DFT results

gaseous MoCl4(NEtMe)⁺ (singlet, cation of: tetrachloro(ethylmethylamido)molybdenum) was studied in ωB97X-D3(BJ) (remark: the ion is at best metastable), where its vibrational zero-point energy equals 3.197 eV. gaseous InF3(SMe2) (name: (dimethyl sulfide)trifluoroindium) was studied in ωB97X-D3(BJ), where its vibrational zero-point energy equals 2.279 eV.